Calculated properties

Formula; System; Theory; Remark; Rh-C distance in the transition state (breaking bond) [Å]; C-O distance in the transition state (forming bond) [Å]; Magnitude of the transition state's imaginary frequency (rigid slab) [cm-1]; Net Bader charge on the adsorbate in the transition state [e]; Zero-point correction to the forward barrier [eV]
reaction Rh(CH2CHCH2)3* + O* → Rh(CH2CHCH2)2* + CH2CHCH2O* on Rh(111) precovered with 5.7 CO per nm²; A = 1.57 nm²; rev-vdW-DF2; "the barrier may be too low, as DFT didn't follow the whole path; DFT didn't follow the whole path"; 2.94; 1.95; 480; 0.07; -0.06